DFT results

According to DFT-PBEsol, ScAl3As4S16 in I-4 has a static permittivity of 9.3. At the DFT-PBEsol level, ordered Rb0.5K0.5Cl in Fm-3m, cubic shows a static permittivity of 8.1.